DFT-r2SCAN gives Sn5Hf3Sr (P6/mmm) a formation energy of -0.3 eV per atom.
r2SCAN+U gives CrNi2LiO4 (Cmmm) a formation energy of -1.8 eV per atom.
DFT-r2SCAN predicts that SrAgSb (P63/mmc) has a formation energy of -0.9 eV per atom.
DFT-r2SCAN gives NiScAsH (P4/nmm) a formation energy of -0.8 eV per atom.